Calculated properties

Calculations on the point defect Zr_Al in AlN (charge -1, spin 1, about C3v symmetry, nucleus: Al with 4 N at 1.83 to 1.90 Å, 3.2 Å from the atom with the most spin, mean of 6 alike) with DFT-HSE06 yield a quadrupole coupling eQVzz/h of ²⁷Al of -3.87 MHz, a field-gradient asymmetry η of 0.73, a net spin on the atom (in its Voronoi cell) of 0.017 electrons, a net s spin on the atom (in its PAW sphere) of 0.002 electrons, a net p spin on the atom (in its PAW sphere) of 0.004 electrons and a net d spin on the atom (in its PAW sphere) of 0.002 electrons.